We ran r2SCAN+rVV10 on the point defect Cu_i in ordered In2Se2.5S0.5 (I-4m2) and found that its volume change on inserting one Cu atom is -9.7 Å³ and its change in the cell's net magnetic moment due to a single copper interstitial is 0.00 μB.